Calculated properties

Task: estimate the r²SCAN+rVV10 result for R-3m Bi4Se3(0001) on P63/mmc Zr(0001).
Answer: work of separation (WoS) 2.90 J m-2, shortest nearest-neighbour distance across the interface 2.68 angstrom and contact potential Vc 0.640 eV

Q: What does r²SCAN+rVV10 give for P4/mmm TiAlN2(001) [rock salt (100)] on P63/mmc YCuO2(11-22), fit 3 (remark: this method failed a lab check: work of separation)?
A: The work of separation (WoS) is 1.68 J m-2.

Task: estimate the r²SCAN+rVV10 result for P63mc Ru7B3(11-20) on Pm-3n Cr3Si(110).
Answer: work of separation (WoS) 6.44 J m-2, shortest nearest-neighbour distance across the interface 2.07 angstrom and contact potential Vc 0.677 eV

Task: estimate the r²SCAN+rVV10 result for P21/c La2Si2O7(100) on R-3m KLaS2(0001).
Answer: work of separation (WoS) 1.10 J m-2, shortest nearest-neighbour distance across the interface 2.62 angstrom and interface dipole Δ 1.23 eV